Computed values

Q: What does SCAN+rVV10 give for CoPdNi4 [P3m1] (+2.4% uniaxial strain along [11-20])?
A: The net spin moment is 0.86 Bohr magnetons per atom.

Q: What does rev-vdW-DF2 give for WCrSi2C4 [P3m1]?
A: The net spin moment is 0.22 Bohr magnetons per atom.

Q: What does LDA give for tetragonal ZnCo₄ [I4/m]?
A: The net spin moment is 1.14 Bohr magnetons per atom.

Q: What does HSE06 give for trigonal MoNaCsCl₆ [P312]?
A: The net spin moment is 0.22 Bohr magnetons per atom.

Q: What does HSE06 give for cubic SnCuNiRh [F-43m] (using the RhNiCuGa cell parameters) (remark: doubtful: the cells may be in different spin or electronic states, so their differences needn't come from the stated change)?
A: The net spin moment is 0.11 Bohr magnetons per atom.

Q: What does HSE06 give for Cs2VI3F [Immm] (+3% uniaxial strain along [010])?
A: The net spin moment is 0.43 Bohr magnetons per atom.

Task: estimate the HSE06 result for ScSbCo2O6 [R3] (remark: not the ground state).
Answer: net spin moment 0.60 Bohr magnetons per atom

Task: estimate the BEEF-vdW result for orthorhombic Cu₃BaO₄ [Cmmm] (under uniaxial strain of +4.5% in the [001] direction).
Answer: net spin moment 0.09 Bohr magnetons per atom

Task: estimate the LDA result for hexagonal VNbZrN₃ [P6₃22].
Answer: net spin moment 0.00 Bohr magnetons per atom

Q: What does HSE06 give for trigonal Al₂Ru₇ [P-3m1]?
A: The net spin moment is 0.30 Bohr magnetons per atom.

Q: What does PBEsol give for monoclinic Pd₂ZrCeSb₂ [C2/m] (+3% axial strain along [11-20] at fixed cross-section)?
A: The net spin moment is 0.00 Bohr magnetons per atom.

Q: What does r2SCAN give for BaSr2NiS4 [C2/c] (remark: not the ground state)?
A: The net spin moment is 0.25 Bohr magnetons per atom.

Q: What does HISS give for rhombohedral TlTbSe₂ [R-3m]?
A: The net spin moment is 1.50 Bohr magnetons per atom.

Task: estimate the LAK result for Hf2SnVO8 [Cmm2].
Answer: net spin moment 0.08 Bohr magnetons per atom

Task: estimate the r2SCAN result for rhombohedral BiOsBa₂O₆ [R-3] (under uniaxial strain of -1.5% in the [1-100] direction) (remark: not the ground state).
Answer: net spin moment 0.30 Bohr magnetons per atom

Task: estimate the r2SCAN result for K2GaCoO4 [Pm] (on the lattice of K2AuCoO4).
Answer: net spin moment 0.00 Bohr magnetons per atom